Within HSE06+D3, HgB2C8N8 in P-3m1 (remark: without LO-TO splitting) is found to have a highest-frequency Γ mode without LO–TO splitting of 2419 1/cm.
Within r²SCAN, ordered Mg0.25Cd0.75Se0.25Te0.75 in P3m1 (-1.5% uniaxial strain along [11-20]) (remark: without LO-TO splitting) is found to have a highest-frequency Γ mode without LO–TO splitting of 266 1/cm.
AuAsS2 in Pm was studied in r2SCAN+D3(BJ) (remark: without LO-TO splitting), where its highest-frequency Γ mode without LO–TO splitting equals 432 1/cm.
ScZr3 in P-6m2 was studied in PET-OMat-S (machine-learned potential) (remark: without LO-TO splitting), where its highest-frequency Γ mode without LO–TO splitting equals 164 1/cm.
Within r²SCAN, ordered Ba1.5Sr0.5Ag2S3 in Cm (on the lattice of Ba3SrAg4Se6) (remark: without LO-TO splitting) is found to have a highest-frequency Γ mode without LO–TO splitting of 234 1/cm.
Mg2Sn2Se3Te in Cm (on the lattice of Mg2Pb2Se3Te) was studied in GGA-PBEsol (remark: without LO-TO splitting), where its highest-frequency Γ mode without LO–TO splitting equals 226 1/cm.
Within HSE06, ordered Al0.5In0.5Zr2C in P-6m2 (remark: without LO-TO splitting) is found to have a highest-frequency Γ mode without LO–TO splitting of 587 1/cm.
Within PET-OMat-S (machine-learned potential), NbPt2Cu in Pmmm (on the lattice of WPt2Cu) (remark: without LO-TO splitting) is found to have a highest-frequency Γ mode without LO–TO splitting of 230 1/cm.